V<sub>3</sub>GaC<sub>2</sub>(20-21) surface [P6<sub>3</sub>/mmc, hexagonal]
functional: r2SCAN
surface energy σ: 2.2 J/m²

Au<sub>2</sub>Cd<sub>3</sub>(01-11) surface [P-3m1, trigonal]
functional: r2SCAN
workfunction: 4.1 eV

copper manganese arsenide (MnCuAs) [Pnma, orthorhombic], interstitial Zn atom (Zn<sub>i</sub>)
functional: r2SCAN
remark: may include the filling of a band
intercalation voltage for one added Zn atom: -1.33 V

silicon diselenide (SiSe<sub>2</sub>) [I-42d, tetragonal]
functional: r²SCAN+rVV10
B<sub>0</sub>: 28 GPa

LiMoO<sub>2</sub> [P-1, triclinic]
functional: r2SCAN
B<sub>0</sub>: 164 GPa

TiIrPt<sub>2</sub> [P4/mmm, tetragonal]
functional: r2SCAN
magnetization M: 0.0 μ_B/atom

SbAsTe<sub>3</sub> [R3m, rhombohedral]
functional: r²SCAN+D4
formation energy from the elements: 0.0 eV atom⁻¹

Ni<sub>3</sub>Sn(121) surface [Pmmn, orthorhombic], spin polarisation off
functional: r2SCAN
workfunction: 4.7 eV

Nb54B [P4/mmm], no spin
functional: r2SCAN
mass per unit volume: 8.49 g/cm3
E<sub>coh</sub> per atom: 6.43 eV atom⁻¹
density of states at the Fermi level: 1.373 per eV per atom

Na<sub>2</sub>PtTe<sub>2</sub> [Cmc2<sub>1</sub>, orthorhombic]
functional: r²SCAN+rVV10
B<sub>0</sub>: 31 GPa

ordered Ga<sub>2</sub>GeSe<sub>0.125</sub>S<sub>0.875</sub> [I-4, tetragonal]
functional: r²SCANh
calculated band gap with SOC: 1.62 eV
mass per unit volume: 4.69 g/cm3
energy relative to the most stable decomposition products: 9 meV per atom

Zr<sub>2</sub>V<sub>6</sub>Sb<sub>9</sub> [P4/nmm, tetragonal]
functional: r2SCAN
calculated energy gap: 0.0 eV

titanium triselenide (TiSe<sub>3</sub>) [P2<sub>1</sub>/m, monoclinic]
functional: r²SCAN+D4
calculated energy gap: 0.2 eV

Y<sub>3</sub>Al(100) surface [Pm-3m, cubic]
functional: r2SCAN
remark: on the Y side of (100), next to Y
NH<sub>3</sub> dissociation barrier relative to the adsorbed molecule at the r2SCAN level: 0.52 eV
NH<sub>3</sub> dissociated-state energy with the fragments next to each other (r2SCAN meta-GGA): -2.92 eV
r2SCAN transition-state energy for NH<sub>3</sub> dissociation: -0.414 eV

Zr<sub>4</sub>Ru<sub>2</sub>In<sub>5</sub> [P2/m, monoclinic]
functional: r2SCAN
magnetization M: 0.0 μ_B/atom

ZnNi₃B₂ [C2/m]
functional: r2SCAN
B<sub>0</sub>: 216 GPa